Computed values

## Mg3ZnO4 (Pm-3m), Al substituting for Zn, 1 in 4
DFT (PBEsol) results
substitutional energy: -1.61 eV

## Mo2SeTe3 (P-6m2, no. 187), point defect As_Se, 1/6 substitution
PET-OMat-S (machine-learned potential) results
remark: doubtful: it includes the strain energy of another functional's geometry
substitutional energy: 1.12 eV

## 1T-PtSe2 (P-3m1), I substituting for Se, 1 in 18
DFT (LDA) results
remark: doubtful: it includes the strain energy of another functional's geometry
substitutional energy: 0.56 eV

## ScInN2 (P4/mmm, no. 123), point defect Si_In, 1/8 substitution
DFT (PBEsol) results
substitutional energy: -1.14 eV